crystal	space group	case	measured	functional	remark	result
tetragonal O₅Sc₂Sr₂	#123	-0.75% biaxial strain in the (100) plane	-	DD-r2SCANH	-	computed smallest direct gap 4.534 eV
monoclinic MoTe₈W₃	#9	-	-	rVV10	-	computed band gap 0.00 eV
cubic CuFePdPt	#216	-	-	DFT-LDA	-	net moment 0.92 μB per atom
rhombohedral C₃OZr₄	#166	-	-	hybrid DFT (HSE06)	-	volume 12.7 Å³ per atom
orthorhombic zinc silicon arsenide	#33	-	ZnSiAs2 (I-42d): formation enthalpy = -92.9 kJ/mol, or -0.241 eV/atom	TM	doubtful: it includes the strain energy of another functional's geometry	energy of formation -0.13 eV per atom
monoclinic S₅TaTeZr₂	#8	-0.5% biaxial strain in the (001) plane	-	r2SCAN+D3(BJ)	-	energy relative to the unstrained cell 0.529 meV/atom; mean in-plane stress, positive in tension -0.709 GPa
trigonal Al₂Ni₇	#164	-	-	BEEF-vdW	-	computed band gap 0.00 eV
triclinic C₁₀H₈Br₂Cl₂N₂Pt	#2	-	-	HSE06+D3(BJ)	-	mean electron mass 3.04 electron masses
orthorhombic Al₂Cu₃Ni	#47	-	-	SevenNet-l3i5 (machine-learned potential)	-	bulk modulus 137 GPa
orthorhombic C₅GeSi₄Sn₂	#25	-	-	DFT (PBEsol)	-	volume 13.4 Å³ per atom
monoclinic Al₂BiIn₈P₈Sb	#6	-1% biaxial strain in the (010) plane	-	DFT (r2SCAN)	-	longest distance from Bi to its first shell of neighbours 2.857 Å
Mg4ScAlO7	P63/mmc	-	-	DFT (r2SCAN)	-	energy of formation -3.20 eV per atom
orthorhombic O₉Pb₂SnTi₃	#65	-	-	DFT (r2SCAN)	doubtful	mean electron mass 0.71 electron masses
triclinic C₁₄H₁₂N₂O₄	#2	at 3 GPa	-	HSE06+D3(BJ)	doubtful	mean electron mass 3.77 electron masses
cubic Ag₂AlTi	#225	-	-	SevenNet-0 (machine-learned potential)	without LO-TO splitting	top optical phonon 199 cm⁻¹
tetragonal HgPbSeTe	#99	-	-	WC	doubtful: it includes the strain energy of another functional's geometry	energy of formation -0.22 eV per atom
monoclinic Ga₃In₂P₄Sb	#8	-2.4% uniaxial strain along [010]	-	hybrid DFT (HSE06)	-	computed band gap 1.35 eV
hexagonal CrIr₃	#194	+0.75% uniaxial strain along [0001]	-	DFT (r2SCAN)	doubtful	orbital moment of the most magnetic element 0.071 μB; energy relative to the unstrained cell 1.303 meV/atom; uniaxial stress, positive in tension 3.862 GPa
LiVIrAl	F-43m	-	-	DFT-LDA	-	volume 12.7 Å³ per atom
trigonal diiron silicide	#164	+1% biaxial strain in the (0001) plane	-	MS1	doubtful	net moment 0.67 μB per atom
Ge6Se5Te	C2/m	-	-	hybrid DFT (HSE06)	-	computed band gap 0.26 eV
cubic BaCaGaO₆Ru	#216	-	-	hybrid DFT (HSE06)	not the ground state	energy of formation -2.02 eV per atom
Ga4Al3P2As5	Imm2	-	-	hybrid DFT (HSE06)	-	computed band gap 2.09 eV
ZnSb2O6	P-31m	-	-	DFT-LDA	-	mean electron mass 0.19 electron masses